Calculated properties

compound  symmetry  theory  remark  result
Al2TeSe  C2, monoclinic  DFT-LDA  -  ΔH_f -0.4 eV/atom
Ca2NbN3  C2/c, monoclinic  r2SCAN meta-GGA  -  effective mass of electrons 0.54 m₀
iridium(III) oxide  R-3c, rhombohedral  DFT (PBEsol)  without LO-TO splitting  top zone-centre optical mode 621 cm-1
NbTiGe  I4/mmm, tetragonal  SevenNet-l3i5 (machine-learned potential)  -  mean atomic volume 16 A^3/atom